rhombohedral LaAlO3 [R-3c], Hf_Al–V_O, lowest-energy structure taken separately for each charge | r²SCAN (remark: rough, as the host's stress is far from linear; not checked against measurements) | pressure coefficient of the energy separation from the VBM up to the (+1/0) level: 1 meV/GPa | pressure coefficient of EC − ε(+1/0): -7 meV/GPa
a free-standing (100) film of 6 cation layers cut from non-polar orthorhombic (Pbcn) Hf0.5Zr0.5O2, indexed on a 4.9 × 5.7 × 5.2 Å cell, Hf and Zr in alternate planes, with 1 HF taken up on each face per 30 Å² cell | r2SCAN+rVV10 (remark: not checked against measurements) | average Bader charge on the cations of cation plane 1, counting inwards from the surface (mean of the two sides): 2.65 e | average Bader charge on the cations of cation plane 2, counting inwards from the surface (mean of the two sides): 2.67 e | average Bader charge on the cations of cation plane 3, counting inwards from the surface (mean of the two sides): 2.68 e
C [Fd-3m], point defect Cr_C, charge 0, spin 1, about Td symmetry, nucleus: C with 4 C at 1.54 Å, 3.56 Å from the atom with the most spin, mean of 6 alike | r2SCAN on HSE06 geometries | Voronoi atomic spin population ρ: 0.000 electrons
amorphous In-Zn oxide (In:Zn = 1:2), O atom (bonded to 4 Zn; 3.28 Å from the defect) at an O vacancy holding one H (charge -1; as H on metal; the missing O was bonded to 5 Zn; nearest metals Zn at 1.8 Å, Zn at 1.9 Å, Zn at 2.1 Å, Zn at 2.2 Å and Zn at 2.3 Å) | HSE06 on r2SCAN geometries (remark: such values missed their lab check; a learned potential made the glass; it may ionize in a larger cell; metals trap two of the electrons, and in HSE06 such forms are almost never as stable as charge +1) | ¹⁷O C_Q: 2.76 MHz
slab model of the monoclinic ZrO2 (-111) surface (P21/c, free-standing, 6 cation layers), H2O-covered faces (2 per face), doped with 1 Sr on Zr sites and 1 O vacancy per 44 Å² cell, dopants in the topmost cation layer | r2SCAN+rVV10 (remark: not checked against measurements; includes a lasting rearrangement of the host) | ⟨ECoN⟩ of Sr: 6.7 | avg. bond length (Sr): 2.508 Å | average Bader charge on the strontium atoms: 1.65 e | separation of the closest Sr–V_O pair: 3.84 Å | mean change of the bond vectors well away from the dopants: 0.01 Å
gaseous BrCl, name: bromine monochloride | G0W0@ωB97X-D3(BJ)//ωB97X-D3(BJ) (remark: not checked against measurements) | binding energy of the occupied level numbered 4 from the HOMO, degenerate sets counted once: 23.8 eV | binding energy of the occupied level numbered 5 from the HOMO, degenerate sets counted once: 27.7 eV
HF adsorbed on Al/Cu-terminated η2-CuAl(001) (axes b < c < a) | r2SCAN+rVV10//rev-vdW-DF2 (remark: the same calculation in rev-vdW-DF2 missed its lab check) | E_ads (negative if bound): -0.51 eV
amorphous phase of In-Ga-Zn-O with 2:1:3 cation stoichiometry, O atom (bonded to 1 In, 1 Ga and 2 Zn; 3.13 Å from the defect) at an O vacancy holding two H (charge +2; as one H on metal and a hydroxyl; the missing O was bonded to 3 In and 1 Zn; nearest metals In at 2.0 Å, Zn at 2.3 Å, In at 2.4 Å, In at 2.8 Å and Zn at 2.8 Å) | LAK on r2SCAN geometries (remark: such values missed their lab check; a learned potential made the glass) | ¹⁷O C_Q: 2.35 MHz